* Nb₄InC₂P (P-6m2, #187): HSE computed bandgap 0.0 eV
* AuGa (P63/mmc), (11-20) surface, 7.7 Å film: r2SCAN+SOC computed bandgap 0.0 eV [experimental value: bulk AuGa (B31): band gap = 0 eV (a metal, no gap)]
* Zr₂Ni₂Sb (P4/mbm, #127): HSE computed bandgap 0.0 eV
* InAlGaAs₂Sb (P1, #1): HSE computed bandgap 1.1 eV
* (11-20) Mg₃Ga surface (P-6m2, #187), film thickness 4.8 Å: HISS computed bandgap 0.0 eV
* (100) HfNb₂VC₄ surface (I4/mmm, #139), film thickness 11.1 Å: r²SCAN computed bandgap 0.0 eV
* ordered Ir₂Si₀.₅Ge₀.₅ (Pmn2₁, #31): HSEsol+SOC computed bandgap 0.0 eV
* V3Fe (P4/mmm): GGA-PBEsol computed bandgap 0.0 eV
* Sc₇Co₂Se₂ (Imm2, #44): GGA-PBEsol computed bandgap 0.0 eV
* Ti2AgAl3 (Cmmm), (010) surface, 18.6 Å film: HSE computed bandgap 0.0 eV
* ordered Zr₀.₅Ti₀.₅N (P-3m1, #164): HSE computed bandgap 0.0 eV
* (10-10) Zn₃Se₂Te surface (P6₃mc, #186), film thickness 10.6 Å: r²SCAN computed bandgap 1.7 eV
* BSe (Fmm2), sheet, 2 layers: v2-sregTM (remark: doubtful: the result may owe much to the strain of another method's geometry) computed bandgap 2.4 eV
* Nb₄W₂Si₃Ge (Amm2, #38): HSE computed bandgap 0.0 eV
* Ti₂NbB₄ (Immm, #71): HSE computed bandgap 0.0 eV
* Cs₂NaScH₆, (110) surface slab, t ≈ 9 Å, outermost H atoms replaced with Br: HSE computed bandgap 2.3 eV